Computed values

With SevenNet-0 (machine-learned potential), we obtain for Co5Ni (Cmmm, No. 65) (uniaxial [100] strain of +0.8%) a cell volume per atom of 10.9 A^3/atom.